Computed values

KCo(HCO2)3 in C2/c by r²SCAN+U => stiffness matrix element C11 49.9 GPa, stiffness matrix element C12 24.8 GPa, stiffness matrix element C13 25.2 GPa, stiffness matrix element C22 66.4 GPa, stiffness matrix element C23 19.6 GPa, stiffness matrix element C33 41.7 GPa
chalcopyrite ZnGeAs2 by r2SCAN meta-GGA => stiffness matrix element C11 110 GPa, stiffness matrix element C12 49.1 GPa, stiffness matrix element C13 50.0 GPa, stiffness matrix element C33 110 GPa, stiffness matrix element C44 57.1 GPa, stiffness matrix element C66 55.9 GPa
K3SnTe3 in P21/c by r²SCAN+rVV10 => stiffness matrix element C46 1.3 GPa
MgNi4Zn3 in P4/mmm by r2SCAN meta-GGA => stiffness matrix element C11 229 GPa, stiffness matrix element C12 82.8 GPa, stiffness matrix element C13 134 GPa, stiffness matrix element C33 168 GPa, stiffness matrix element C44 112 GPa, stiffness matrix element C66 75.9 GPa
C8H34Al2N6O16P4 in P-1 by r²SCAN+rVV10 => stiffness matrix element C24 13.3 GPa, stiffness matrix element C25 -5.2 GPa, stiffness matrix element C26 -6.0 GPa, stiffness matrix element C34 3.9 GPa, stiffness matrix element C35 -8.3 GPa, stiffness matrix element C36 -3.5 GPa
PrFe4P12 in Im-3 by r2SCAN meta-GGA => stiffness matrix element C11 347 GPa, stiffness matrix element C12 73.3 GPa, stiffness matrix element C44 125 GPa
HfZrSi in P-62m by r2SCAN meta-GGA => stiffness matrix element C11 262 GPa, stiffness matrix element C12 77.7 GPa, stiffness matrix element C13 94.2 GPa, stiffness matrix element C33 202 GPa, stiffness matrix element C44 101 GPa
C-type InP3O9 by r2SCAN meta-GGA => stiffness matrix element C11 114 GPa, stiffness matrix element C12 33.1 GPa, stiffness matrix element C13 20.4 GPa, stiffness matrix element C22 100 GPa, stiffness matrix element C23 32.9 GPa, stiffness matrix element C33 78.0 GPa
UN2 in Fm-3m by r2SCAN meta-GGA => stiffness matrix element C11 529 GPa, stiffness matrix element C12 141 GPa, stiffness matrix element C44 64.5 GPa
HfZrTiPd4As4 in Pm by r2SCAN meta-GGA => stiffness matrix element C46 1.4 GPa
SrY2Se3 in Immm by r²SCAN+rVV10 => stiffness matrix element C44 25.0 GPa, stiffness matrix element C55 83.2 GPa, stiffness matrix element C66 25.3 GPa
C8H12FeKN8 in C2/c by r²SCAN+rVV10 => stiffness matrix element C11 26.5 GPa, stiffness matrix element C12 5.3 GPa, stiffness matrix element C13 13.1 GPa, stiffness matrix element C22 22.1 GPa, stiffness matrix element C23 10.6 GPa, stiffness matrix element C33 36.8 GPa